Simulation summary

HSE run on amorphous Al2O3/amorphous InGaZnO4 heterostructure, Al atom (bonded to 3 O at 1.71 to 1.75 Å and 1 N at 2.05 Å; bonded to the added N; 2.1 Å into the amorphous Al2O3 from the interface) at an O vacancy with 2 N in place of 2 O beside it (charge +6; 0.1 Å into the amorphous Al2O3 from the interface) in a stack (remark: one small model of the interface; includes a wider rearrangement of the stack; an unsure alignment; atoms move off their sites) finished: intrinsic-atomic-orbital (IAO) charge of Al (ground state) = 1.38 e